Calculated properties

## free pair of neutral iron and rubidium atoms, lowest electronic state found, head-on collision, by centre-of-mass energy
scalar-relativistic PBE0 results
remark: not checked against measurements
apsis of the collision at 1000 eV: 0.578 Å
apsis of the collision at 3000 eV: 0.3997 Å

## free pair of neutral sodium and magnesium atoms, lowest electronic state found, head-on collision, by centre-of-mass energy
scalar-relativistic Hartree-Fock results
remark: not checked against measurements
apsis of the collision at 1 eV: 2.421 Å
apsis of the collision at 3 eV: 1.944 Å
apsis of the collision at 10 eV: 1.371 Å
apsis of the collision at 30 eV: 1.049 Å
apsis of the collision at 100 eV: 0.791 Å
apsis of the collision at 300 eV: 0.542 Å

## free pair of neutral lithium and thallium atoms, lowest electronic state found, head-on collision, by centre-of-mass energy
scalar-relativistic r²SCAN results
remark: not checked against measurements; lacks spin-orbit coupling, which matters here
apsis of the collision at 1 eV: 1.903 Å
apsis of the collision at 3 eV: 1.667 Å
apsis of the collision at 10 eV: 1.356 Å
apsis of the collision at 30 eV: 1.072 Å
apsis of the collision at 100 eV: 0.790 Å

## free pair of neutral sulfur and molybdenum atoms, lowest electronic state found, head-on collision, by centre-of-mass energy
scalar-relativistic CCSD(T) results
remark: not checked against measurements
apsis of the collision at 10 eV: 1.469 Å
apsis of the collision at 30 eV: 1.280 Å
apsis of the collision at 100 eV: 1.022 Å
apsis of the collision at 300 eV: 0.786 Å
apsis of the collision at 1000 eV: 0.538 Å
apsis of the collision at 3000 eV: 0.3671 Å

## an isolated pair of neutral Pt and Au atoms, lowest electronic state found, head-on collision, by centre-of-mass energy
scalar-relativistic CCSD(T) results
remark: not checked against measurements; lacks spin-orbit coupling, which matters here
apsis of the collision at 1 eV: 1.994 Å
apsis of the collision at 3 eV: 1.910 Å
apsis of the collision at 10 eV: 1.747 Å
apsis of the collision at 30 eV: 1.539 Å
apsis of the collision at 100 eV: 1.277 Å

## free pair of neutral nickel and zirconium atoms, lowest electronic state found, head-on collision, by centre-of-mass energy
scalar-relativistic r²SCAN results
remark: not checked against measurements
apsis of the collision at 300 eV: 0.799 Å
apsis of the collision at 1000 eV: 0.599 Å
apsis of the collision at 3000 eV: 0.4185 Å

## free pair of neutral selenium and bismuth atoms, lowest electronic state found, head-on collision, by centre-of-mass energy
scalar-relativistic MP2 results
remark: not checked against measurements
apsis of the collision at 300 eV: 0.960 Å

## free pair of neutral titanium and indium atoms, lowest electronic state found, head-on collision, by centre-of-mass energy
scalar-relativistic PBE0 results
remark: not checked against measurements
apsis of the collision at 1000 eV: 0.604 Å
apsis of the collision at 3000 eV: 0.4177 Å

## free pair of neutral antimony and osmium atoms, lowest electronic state found, head-on collision, by centre-of-mass energy
scalar-relativistic r²SCAN results
remark: not checked against measurements
apsis of the collision at 1000 eV: 0.752 Å
apsis of the collision at 3000 eV: 0.554 Å

## an isolated pair of neutral O and P atoms, lowest electronic state found, head-on collision, by centre-of-mass energy
scalar-relativistic CCSD(T) results
remark: not checked against measurements
apsis of the collision at 1000 eV: 0.3244 Å
apsis of the collision at 3000 eV: 0.194 Å

## free pair of neutral argon and nickel atoms, lowest electronic state found, head-on collision, by centre-of-mass energy
scalar-relativistic CCSD(T) results
remark: not checked against measurements
apsis of the collision at 3000 eV: 0.3299 Å

## an isolated pair of neutral Ag and Sn atoms, lowest electronic state found, head-on collision, by centre-of-mass energy
scalar-relativistic PBE0 results
remark: not checked against measurements
apsis of the collision at 1 eV: 2.039 Å
apsis of the collision at 3 eV: 1.925 Å
apsis of the collision at 10 eV: 1.726 Å
apsis of the collision at 30 eV: 1.495 Å
apsis of the collision at 100 eV: 1.228 Å
apsis of the collision at 300 eV: 0.972 Å

## free pair of neutral nickel and krypton atoms, lowest electronic state found, head-on collision, by centre-of-mass energy
scalar-relativistic CCSD(T) results
remark: not checked against measurements; less sure, as one determinant describes the pair poorly
apsis of the collision at 1 eV: 2.055 Å

## free pair of neutral niobium and rhodium atoms, lowest electronic state found, head-on collision, by centre-of-mass energy
scalar-relativistic Hartree-Fock results
remark: not checked against measurements
apsis of the collision at 3000 eV: 0.4815 Å

## system of two uncharged K atoms in free space, lowest electronic state found, head-on collision, by centre-of-mass energy
scalar-relativistic MP2 results
remark: not checked against measurements
apsis of the collision at 1000 eV: 0.4687 Å
apsis of the collision at 3000 eV: 0.3038 Å

## free pair of neutral iodine and tungsten atoms, lowest electronic state found, head-on collision, by centre-of-mass energy
scalar-relativistic CCSD(T) results
remark: not checked against measurements; lacks spin-orbit coupling, which matters here
apsis of the collision at 1 eV: 2.042 Å
apsis of the collision at 3 eV: 1.960 Å
apsis of the collision at 10 eV: 1.787 Å
apsis of the collision at 30 eV: 1.564 Å
apsis of the collision at 100 eV: 1.273 Å

## an isolated pair of neutral Cr and Ga atoms, lowest electronic state found, head-on collision, by centre-of-mass energy
scalar-relativistic CCSD(T) results
remark: not checked against measurements; less sure, as one determinant describes the pair poorly
apsis of the collision at 30 eV: 1.265 Å

## free pair of neutral fluorine and nickel atoms, lowest electronic state found, head-on collision, by centre-of-mass energy
scalar-relativistic PBE0 results
remark: not checked against measurements
apsis of the collision at 1000 eV: 0.3955 Å
apsis of the collision at 3000 eV: 0.2521 Å

## free pair of neutral zinc and osmium atoms, lowest electronic state found, head-on collision, by centre-of-mass energy
scalar-relativistic r²SCAN results
remark: not checked against measurements
apsis of the collision at 300 eV: 0.877 Å
apsis of the collision at 1000 eV: 0.658 Å
apsis of the collision at 3000 eV: 0.4848 Å

## free pair of neutral oxygen and tellurium atoms, lowest electronic state found, head-on collision, by centre-of-mass energy
scalar-relativistic PBE0 results
remark: not checked against measurements
apsis of the collision at 1000 eV: 0.4725 Å
apsis of the collision at 3000 eV: 0.3052 Å

## free pair of neutral barium and hafnium atoms, lowest electronic state found, head-on collision, by centre-of-mass energy
scalar-relativistic MP2 results
remark: not checked against measurements; lacks spin-orbit coupling, which matters here
apsis of the collision at 1 eV: 2.387 Å
apsis of the collision at 3 eV: 2.112 Å
apsis of the collision at 10 eV: 1.847 Å
apsis of the collision at 30 eV: 1.577 Å
apsis of the collision at 100 eV: 1.274 Å
apsis of the collision at 300 eV: 1.007 Å

## free pair of neutral lanthanum and gold atoms, lowest electronic state found, head-on collision, by centre-of-mass energy
scalar-relativistic ωB97M-V results
remark: not checked against measurements
apsis of the collision at 1000 eV: 0.779 Å
apsis of the collision at 3000 eV: 0.575 Å

## an isolated pair of neutral Ti and La atoms, lowest electronic state found, head-on collision, by centre-of-mass energy
scalar-relativistic PBE0 results
remark: not checked against measurements
apsis of the collision at 1000 eV: 0.610 Å
apsis of the collision at 3000 eV: 0.4336 Å

## free pair of neutral sulfur and tungsten atoms, lowest electronic state found, head-on collision, by centre-of-mass energy
scalar-relativistic ωB97M-V results
remark: not checked against measurements
apsis of the collision at 1000 eV: 0.580 Å
apsis of the collision at 3000 eV: 0.4101 Å

## an isolated pair of neutral H and Rh atoms, lowest electronic state found, head-on collision, by centre-of-mass energy
scalar-relativistic LDA results
remark: not checked against measurements
apsis of the collision at 1 eV: 1.045 Å
apsis of the collision at 3 eV: 0.988 Å
apsis of the collision at 10 eV: 0.863 Å
apsis of the collision at 30 eV: 0.701 Å
apsis of the collision at 100 eV: 0.508 Å
apsis of the collision at 300 eV: 0.343 Å

## free pair of neutral silicon and tungsten atoms, lowest electronic state found, head-on collision, by centre-of-mass energy
scalar-relativistic LDA results
remark: not checked against measurements; lacks spin-orbit coupling, which matters here
apsis of the collision at 1 eV: 1.695 Å
apsis of the collision at 3 eV: 1.631 Å
apsis of the collision at 10 eV: 1.486 Å
apsis of the collision at 30 eV: 1.284 Å
apsis of the collision at 100 eV: 1.028 Å

## free pair of neutral titanium and gold atoms, lowest electronic state found, head-on collision, by centre-of-mass energy
scalar-relativistic Hartree-Fock results
remark: not checked against measurements
apsis of the collision at 1000 eV: 0.642 Å
apsis of the collision at 3000 eV: 0.4573 Å

## an isolated pair of neutral Xe and Os atoms, lowest electronic state found, head-on collision, by centre-of-mass energy
scalar-relativistic ωB97M-V results
remark: not checked against measurements; lacks spin-orbit coupling, which matters here
apsis of the collision at 1 eV: 2.481 Å
apsis of the collision at 3 eV: 2.122 Å
apsis of the collision at 10 eV: 1.842 Å
apsis of the collision at 30 eV: 1.575 Å
apsis of the collision at 100 eV: 1.283 Å

## an isolated pair of neutral B and In atoms, lowest electronic state found, head-on collision, by centre-of-mass energy
scalar-relativistic r²SCAN results
remark: not checked against measurements
apsis of the collision at 1000 eV: 0.3954 Å
apsis of the collision at 3000 eV: 0.2509 Å

## free pair of neutral niobium and lanthanum atoms, lowest electronic state found, head-on collision, by centre-of-mass energy
scalar-relativistic CCSD(T) results
remark: not checked against measurements; less sure, as one determinant describes the pair poorly
apsis of the collision at 1 eV: 1.884 Å
apsis of the collision at 3 eV: 1.818 Å

## an isolated pair of neutral He and Sb atoms, lowest electronic state found, head-on collision, by centre-of-mass energy
scalar-relativistic r²SCAN results
remark: not checked against measurements
apsis of the collision at 1000 eV: 0.2854 Å
apsis of the collision at 3000 eV: 0.1624 Å

## free pair of neutral potassium and manganese atoms, lowest electronic state found, head-on collision, by centre-of-mass energy
scalar-relativistic Hartree-Fock results
remark: not checked against measurements
apsis of the collision at 1 eV: 2.808 Å
apsis of the collision at 3 eV: 2.256 Å
apsis of the collision at 10 eV: 1.691 Å
apsis of the collision at 30 eV: 1.293 Å
apsis of the collision at 100 eV: 0.944 Å
apsis of the collision at 300 eV: 0.702 Å